First-principles data

When tetragonal LaCo2In2B (space group P4/mmm) is calculated with hybrid DFT (HSE06) (remark: doubtful), the lowest optical-branch frequency at the BZ center (negative for an imaginary mode) is 71.84 cm⁻¹.
When hexagonal Cd3N (space group P-6m2) is calculated with PBEsol+SOC, the electronic density of states near the Fermi level (within about 0.2 eV) is 0.541 states/eV per atom.
When orthorhombic MgGe2O5 (space group Cmcm) is calculated with DFT (PBEsol), the bulk modulus is 172 GPa.
When rhombohedral Cd7S2Te5 (space group R3m) is calculated with DFT (PBEsol) (remark: without LO-TO splitting), the maximum zone-center phonon frequency (no LO-TO splitting) is 276 cm⁻¹.
We ran DFT (LDA) on monoclinic Mg3Nb2O8 (space group C2/m) (-1.5% strain applied along the [001] axis) and found that its strain energy per atom is 1.252 meV atom⁻¹ and its σ (uniaxial, tension positive) is -2.061 GPa.
We ran SOGGA on cubic Hf3TaCN3 (space group Pm-3m) (cell parameters taken from Hf3ZrCN3) and found that its electronic density of states near the Fermi level (within about 0.2 eV) is 0.303 states/eV per atom.
When hexagonal Sr4Ta2O9 (space group P6_3/m) is calculated with SG4, the theoretical VBM–CBM gap is 4.32 eV. Experimentally, Sr4Ta2O9 (cubic) has a band gap of 4.81 eV (powder).
When PtGaGe (space group F-43m) is calculated with MS-B86bl (remark: doubtful), the electronic density of states near the Fermi level (within about 0.4 eV) is 0.345 states/eV per atom.